| Compound | Symmetry | System | Theory | Calculated bandgap used in the calculation [eV] |
|---|---|---|---|---|
| BeGeN2 | P21 | temperature: 300, carriers: holes, doping: 18 | r²SCAN's bands with HSE06's correction to the gap (without spin-orbit coupling) | 5.04 |
| Si₃₀BC₂₈N | P3 | temperature: 300, carriers: electrons, doping: 19 | r²SCAN's bands with HSE06's correction to the gap (without spin-orbit coupling) | 2.80 |